Task: estimate the r2SCAN+U+rVV10 result for Na6Mn3Br14 (#143).
Answer: average net Bader charge per Na atom 0.88 e, average net Bader charge per Mn atom 1.36 e and average net Bader charge per Br atom -0.67 e

Q: What does r2SCAN+rVV10 give for C16H20N2 (P21/c)?
A: The average net Bader charge per C atom is 0.12 e, the average net Bader charge per H atom is 0.03 e and the average net Bader charge per N atom is -1.27 e.

Q: What does r2SCAN give for Ti4Zn3Ga (Pmmm)?
A: The average net Bader charge per Ti atom is 1.01 e, the average net Bader charge per Zn atom is -0.97 e and the average net Bader charge per Ga atom is -1.15 e.

Q: What does r2SCAN give for AcMo2O7F (P2/c)?
A: The average net Bader charge per Ac atom is 2.47 e, the average net Bader charge per Mo atom is 2.78 e, the average net Bader charge per O atom is -1.03 e and the average net Bader charge per F atom is -0.82 e.